DFT results

compound, space group, method, computed band gap Eg [eV]
Ho2CN2O2, P-3m1, rVV10+U+SOC, 3.45